{"formula": "Sm2ReC2", "sg": "Pnma", "xc": "r2SCAN meta-GGA", "Sm 5d projected DOS at the Fermi level (states/eV per Sm atom)": 0.44, "Re 5d projected DOS at the Fermi level (states/eV per Re atom)": 0.47, "C 2p projected DOS at the Fermi level (states/eV per C atom)": 0.13}